Calculations on NaSmS2 [P4/mmm] with DFT (PBE) yield a lattice constant a of 4.093 Å, a lattice constant c of 5.584 Å, a density of 4.216 g/cm³, a mean distance to the nearest neighbour of 2.792 Å, a shortest distance from Na to its first shell of neighbours of 2.792 Å and a longest distance from Na to its first shell of neighbours of 2.894 Å.
Calculations on wurtzite BeO [P63mc] (-0.8% uniaxial strain along [0001]) with DFT (PBEsol) yield a lattice constant a of 2.700 Å, a lattice constant c of 4.343 Å, a density of 3.031 g/cm³, a mean distance to the nearest neighbour of 1.645 Å, a shortest distance from O to its first shell of neighbours of 1.645 Å and a longest distance from O to its first shell of neighbours of 1.645 Å. Experimentally, unstrained BeO (P63mc) has a = 2.698 Å and a density of 3.008 g/cm³ (298 K).